{"compound": "Al2Rh", "space_group": "C2/m", "method": "AM05", "remark": "doubtful: it includes the strain energy of another functional's geometry", "enthalpy of formation [eV atom⁻¹]": -0.59}
{"compound": "CuGe2Bi3", "space_group": "Imm2", "method": "vdW-DF2", "enthalpy of formation [eV atom⁻¹]": 0.14}
{"compound": "Pt5Zn", "space_group": "C2/m", "method": "BEEF-vdW", "remark": "doubtful: it includes the strain energy of another functional's geometry", "enthalpy of formation [eV atom⁻¹]": -0.19}
{"compound": "Na2Mg2Si2O7", "space_group": "P-31m", "method": "r2SCAN", "enthalpy of formation [eV atom⁻¹]": -2.80}
{"compound": "Y3PdMg2", "space_group": "P4/mmm", "method": "r2SCAN", "enthalpy of formation [eV atom⁻¹]": -0.38}
{"compound": "Sn2Ge3Se2TeS2", "space_group": "Cm", "method": "r2SCAN", "enthalpy of formation [eV atom⁻¹]": -0.22}
{"compound": "Ba3GeSe5", "space_group": "I4/mcm", "method": "r2SCAN", "enthalpy of formation [eV atom⁻¹]": -1.73}
{"compound": "CrB-type vanadium monoboride", "method": "LDA", "remark": "doubtful: it includes the strain energy of another functional's geometry", "enthalpy of formation [eV atom⁻¹]": -0.90, "experiment": "formation enthalpy -138.49 kJ/mol (298 K)"}
{"compound": "In4Ni4Bi3Sb", "space_group": "P-43m", "method": "PET-OMat-S (machine-learned potential)", "enthalpy of formation [eV atom⁻¹]": -0.06}
{"compound": "In4GaAs2Sb3", "space_group": "R3m", "method": "r²SCAN+D3(BJ)+SOC", "remark": "doubtful: it includes the strain energy of another functional's geometry", "enthalpy of formation [eV atom⁻¹]": -0.25}
{"compound": "Cd2Hg2SSe3", "space_group": "P3m1", "method": "MACE-MPA-0 (machine-learned potential)", "enthalpy of formation [eV atom⁻¹]": -0.41}
{"compound": "Mg2CdPt3Zn2", "space_group": "Immm", "method": "r²SCAN+rVV10", "enthalpy of formation [eV atom⁻¹]": -0.60}
{"compound": "Zn2GeSiP4", "space_group": "I-4", "method": "PBEsol", "enthalpy of formation [eV atom⁻¹]": -0.27}
{"compound": "K2CuI", "space_group": "Cmcm", "method": "PET-MAD-S 1.6 (machine-learned potential)", "enthalpy of formation [eV atom⁻¹]": -0.70}
{"compound": "MgGeP2O8", "space_group": "C2/m", "method": "PBEsol", "enthalpy of formation [eV atom⁻¹]": -2.26}
{"compound": "Ta2AlB", "space_group": "P63/mmc", "method": "HSE06", "enthalpy of formation [eV atom⁻¹]": -0.58}